{"formula": "YPtSn", "sg": "F-43m", "xc": "HSE06 hybrid DFT", "bulk modulus [GPa]": 102}
{"formula": "cubic Ti3GeO", "sg": "Pm-3m", "xc": "r2SCAN meta-GGA", "bulk modulus [GPa]": 156}
{"formula": "tetragonal ScRh2NiB", "sg": "P4/mmm", "xc": "PET-OMat-S (machine-learned potential)", "bulk modulus [GPa]": 188}
{"formula": "cubic Sr4Ga6O12S", "sg": "I-43m", "xc": "SevenNet-l3i5 (machine-learned potential)", "bulk modulus [GPa]": 77}
{"formula": "tetragonal Ta2Ga", "sg": "I4/mmm", "xc": "SOGGA", "bulk modulus [GPa]": 193}
{"formula": "tetragonal Ta2Pt9Ni", "sg": "P4/mmm", "xc": "EAM (force field)", "bulk modulus [GPa]": 213}
{"formula": "CaMg2As2O8", "sg": "R-3", "xc": "SevenNet-0 (machine-learned potential)", "bulk modulus [GPa]": 64}
{"formula": "trigonal AgAuNiIn", "sg": "P3m1", "xc": "DFT (PBEsol)", "bulk modulus [GPa]": 125}